First-principles data

## Si2H6* dissociation to 2 SiH3* on Ru(0001) pre-covered with 11.8 Si atoms/nm², 1.02 nm² cell
optB88-vdW//rev-vdW-DF2 results
remark: the same calculation in rev-vdW-DF2 missed its lab check on clean surfaces' barriers; the layer has a lower arrangement that the search missed; a lower path, on which other bonds change too, may exist
ETS − EIS, with the adsorbed reactant as initial state: 0.82 eV
transition-state energy referenced to the vapor-phase reactant: 0.37 eV

## the reaction MoOI* → MoO* + I* on Mo(110)
r²SCAN+rVV10//rev-vdW-DF2 results
remark: the same calculation in rev-vdW-DF2 missed its lab check
ETS − EIS, with the adsorbed reactant as initial state: 0.35 eV